Calculated properties

antiparallel bilayer of GaSe-type GaTe in AbbA AccA stacking, sites lettered from the bottom, anions in capitals | HSE06-D3(BJ) on r²SCAN+rVV10 geometries (remark: not checked against measurements; sensitive to the layer spacing, which this method didn't relax) | E − E(AbbA BaaB): 143.36 meV per unit cell